Simulation summary

Formula, Theory, Remark, Shortest distance to an P atom at the most stable adsorption site [Å], "Adatom z coordinate at its ground-state site, with the clean surface's topmost atom at z = 0 [Å]", Atoms-in-molecules (AIM) charge at the lowest-energy site [e], Unsigned Hirshfeld spin moment of the adatom in its ground-state adsorption site [Bohr magnetons]
isolated Zn adatom on the bare InP(110) surface, r2SCAN+rVV10, "the adatom is metastable, as it's lower once it enters or rearranges the surface", 2.43, 0.72, 0.26, 0.00